First-principles data

Compound	Symmetry	measured	Method	Result
BeB2S4	I-42m, tetragonal	-	r2SCAN	ρ 2.70 g cm⁻³; decomposition energy (negative if stable) 90 meV atom⁻¹; crystal binding energy relative to isolated atoms 4.61 eV/atom
lead(II) oxide (PbO)	Cmcm, orthorhombic	PbO (phase not stated): formation enthalpy = -217.32 kJ/mol (298.15 K)	r2SCAN	heat of formation -1.23 eV/atom